Formula	Space group	System	Theory	Remark	Result
Ti3GeO	Cmcm	(130) surface	r2SCAN meta-GGA	-	vacuum work function 3.88 eV
SrCaSn	Pnma	-	AMSET without the carriers' screening of phonons (r2SCAN's bands fitted to HSE06's, with spin-orbit coupling)	-	μe (AMSET, 600 K) 62 cm²/Vs; AMSET power factor at 600 K and optimal electron doping 14.3 μW/(cm K²); S (AMSET, ne = 10¹⁹ cm⁻³, T = 600 K) -288 uV/K; peak dimensionless figure of merit for electron carriers at 600 K with an assumed phonon thermal conductivity κph 0.49; second-best-axis μn at 600 K computed with AMSET 30 cm²/Vs; inverse electron lifetime due to polar phonons in the impurity-free crystal at 600 K 89.1 per ps
PdAsSe	P2₁3	-	DFT (PBEsol)	-	shear modulus G 40 GPa; Young's modulus of elasticity 108 GPa
LiYS₂	R-3m	-	G0W0 with the Bethe-Salpeter equation (from r2SCAN)	estimated for the indirect exciton, with the direct one at 4.24 eV	theoretical G0W0+BSE optical gap 3.16 eV